Computed values

GGA-PBEsol predicts that TiZrC (P3m1, no. 156) has a formation enthalpy of -0.61 eV atom⁻¹.

PET-MAD-S 1.6 (machine-learned potential) gives Sc2Rh6B (Fm-3m, no. 225) a formation enthalpy of -0.82 eV atom⁻¹.

r²SCAN predicts that ordered Hf0.5Zr1.5Zn (P4mm, no. 99) has a formation enthalpy of -0.20 eV atom⁻¹.

LAK gives ordered Cd0.75Zn0.25Te (P-4m2, no. 115) (remark: doubtful: it includes the strain energy of another functional's geometry) a formation enthalpy of -0.59 eV atom⁻¹.

MACE-MPA-0 (machine-learned potential) gives NbRuB (P-62m, no. 189) a formation enthalpy of -0.51 eV atom⁻¹.

WC predicts that AuIrSe2 (R-3m) (remark: doubtful: it includes the strain energy of another functional's geometry) has a formation enthalpy of -0.16 eV atom⁻¹.

AM05 predicts that ZrRuZn (P-62m, no. 189) (remark: doubtful: it includes the strain energy of another functional's geometry) has a formation enthalpy of -0.34 eV atom⁻¹.

r²SCAN predicts that Ta3Pd2 (I4/mmm, no. 139) has a formation enthalpy of -0.31 eV atom⁻¹.

AM05 predicts that AuAlSiSe4 (I-4, no. 82) has a formation enthalpy of -0.44 eV atom⁻¹.

HSE gives Ba4SbCl5 (Immm, no. 71) (remark: doubtful: it includes the strain energy of another functional's geometry) a formation enthalpy of -2.37 eV atom⁻¹.

HSE gives L10 TaIr (remark: doubtful: it includes the strain energy of another functional's geometry) a formation enthalpy of -0.73 eV atom⁻¹.

r2SCAN+D3(BJ) gives BeZn3S4 (Amm2) (remark: doubtful: it includes the strain energy of another functional's geometry) a formation enthalpy of -1.06 eV atom⁻¹.

LAK gives ordered Pb2BeS1.5Se1.5 (C2/m, no. 12) (remark: doubtful: it includes the strain energy of another functional's geometry) a formation enthalpy of -0.65 eV atom⁻¹.

r²SCAN predicts that Pt2Co5NiGe4 (Fmm2) (remark: doubtful) has a formation enthalpy of -0.09 eV atom⁻¹.

GGA-PBEsol gives Pb2HfOS3 (Immm) a formation enthalpy of -1.28 eV atom⁻¹.

rSCAN predicts that CsLuSTe (R3m, no. 160) (remark: doubtful: it includes the strain energy of another functional's geometry) has a formation enthalpy of -1.77 eV atom⁻¹.